A pair made of a H interstitial and a Ga monovacancy in InGaZnO$_{4}$ (indium gallium zinc oxide) (P2/m, No. 10) (cation-ordered structure, total magnetic moment 1 μB for q = -1 and 0 μB for q = -2) was studied in DD-r²SCAN (remark: one charge is never the lowest (negative U); such values missed their lab check), where its vertical emission energy if radiative (electron capture at charge -1) equals 0.82 eV, its vertical photoionization energy (electron release from charge -2) equals 3.17 eV, its vertical emission energy if radiative (hole capture at charge -2) equals 0.91 eV and its vertical photoionization energy (hole release from charge -1) equals 3.26 eV.

Within one-shot HSE06 on r²SCAN+rVV10 orbitals and geometries, a free-standing (-101) film of 7 cation layers cut from monoclinic (P21/c) ZrO2 (bare) (remark: not checked against measurements; the k-mesh can miss a band edge) is found to have an ionisation energy (mean of both faces) of 7.49 eV, an electron affinity (mean of both faces) of 1.90 eV and a computed band gap (counting any surface states) of 5.6 eV.

an AbC AbC-stacked parallel PtSe$_{2}$-on-HfSe$_{2}$ heterobilayer (stacking written from the bottom layer up, anion sites capitalized, lattice mismatch fully accommodated by strain) was studied in optB86b-vdW (remark: not checked against measurements), where its valence band maximum relative to the vacuum above equals -5.672 eV and its conduction band minimum relative to the vacuum above equals -5.233 eV.

CH3N(C)CH2C(CH2)O adsorbed on Ni(111) was studied in r²SCAN+rVV10//rev-vdW-DF2 (remark: the same calculation in rev-vdW-DF2 missed its lab check), where its formation energy (against CH4(g), NH3(g), H2O(g) and H2(g)) equals 5.47 eV.

HfI4 adsorbed on a full inhibitor layer of aniline (bound by aniline + OH* → C6H6N* + H2O; 4.2 per nm²) on a-HfO$_{2}$ with a surface OH coverage of 6.7 per nm² (A = 1.19 nm² per cell) was studied in HSE06-D3(BJ)//r²SCAN+rVV10 (remark: not checked against measurements; one patch of a glass that a learned potential made), where its molecular adsorption energy (negative if bound) equals -0.84 eV.

an adlayer of BH on Mo(110) (1.12 nm² cell) was studied in rev-vdW-DF2 (remark: at best metastable in rev-vdW-DF2), where its mean formation energy per adsorbate (23.2 per nm², against BH3(g) and H2(g)) equals -1.42 eV.

Within r²SCAN+rVV10//rev-vdW-DF2, BH$_{2}$Br* dissociation to BH$_{2}$* + Br* at the (110) surface of tungsten (remark: the same calculation in rev-vdW-DF2 missed its lab check) is found to have an activation barrier from the adsorbed reactant of 0.05 eV and an energy of the transition state relative to the gas-phase reactant of -3.38 eV.

Al/Nb-terminated A15 Nb3Al(100) with a flat, clean surface (smallest surface unit cell) was studied in PBEsol + Boltzmann transport (remark: the same calculation in r2SCAN missed its lab check on pure metals), where its diffuseness 1 - p of electron scattering (share of drift momentum lost, 0 if specular) equals 0.389, its added resistivity times thickness per surface of a thick film (averaged over current directions) equals 4.80 μΩ cm nm, its added resistivity times thickness per surface of a thick film (current along the less resistive of two perpendicular surface axes) equals 4.56 μΩ cm nm, its added resistivity times thickness per surface of a thick film (current along the more resistive of two perpendicular surface axes) equals 5.03 μΩ cm nm, its diffuseness 1 - p of electron scattering (share of drift momentum lost, 0 if specular) (before relaxation) equals 0.422 and its added resistivity times thickness per surface of a thick film (if it were fully diffuse) equals 12.35 μΩ cm nm.

Within ωB97M-V/SMD//B3LYP-D4, the second intermediate in the aqueous cleavage of the Si-O bond of Si(OH)3-OSiF3 (a cluster model of SiO2) by water (helped by H3PO4) (3 further explicit waters, etchant at 1 mol/L, associative path; at this point: adduct) is found to have a Si-O Wiberg bond order (bond to the leaving group) of 0.50, an intrinsic atomic orbital charge on the central Si of 1.88 e and an intrinsic atomic orbital charge on the leaving O of -1.03 e.

gaseous PPhCl2⁻ (doublet, anion of: dichloro(phenyl)phosphine) was studied in ωB97X-D3(BJ), where its P-C distance (center to ligand) equals 1.845 Å, its P-Cl distance (center to ligand) equals 2.367 Å, its C-P-Cl angle equals 90 degrees and its Cl-P-Cl angle equals 178 degrees.

Within HSE06 ΔSCF, an O atom (bonded to 1 H at 0.99 Å, 1 Ga at 1.90 Å and 1 Zn at 1.99 Å; bonded to the added H; 2.2 Å into the amorphous InGaZnO4 from the interface) at a Ga vacancy with added 2 H (charge +1; 2.0 Å into the amorphous InGaZnO4 from the interface) in a stack of a-Al$_{2}$O$_{3}$-coated a-InGaZnO$_{4}$ (remark: atoms' shifts narrowly missed their lab check; one small model of the interface; includes a wider rearrangement of the stack; a lower structure may be missing) is found to have a core-level O 1s binding-energy shift (relative to the mean line inside the amorphous InGaZnO4 without the defect) of 1.85 eV.

A surface O atom (bonded to 3 Mg, and to Mo of the adsorbate; level with the adsorbate-free surface's top heavy atom) beside the adsorbed product of the step O-H* + MoO2Cl2 → O-MoO2Cl* + HCl on hydroxylated MgO(111), with 13.1 bridging OH per nm² (coverage 1.09 per nm²) was studied in r²SCAN ΔSCF on r²SCAN+rVV10 geometries (remark: its lab check passed, but had no case like this; the product may have lower forms), where its core-level O 1s binding energy (from the vacuum level of the adsorbate-free surface, calibrated to one measured line) equals 533.21 eV, its core-level O 1s binding-energy shift (relative to the substrate's own line) equals 0.98 eV, its initial-state part of the O 1s shift (relative to the substrate's own line) equals 1.51 eV and its final-state (screening) part of the O 1s shift (relative to the substrate's own line) equals -0.53 eV.